Simulation summary

1. Mg3ZnO4 in P-43m: PBE (remark: doubtful: it includes the strain energy of another functional's geometry) energy of mixing ΔE_mix (reference states: ZnO and MgO, both in space group F-43m) -9.977 meV atom⁻¹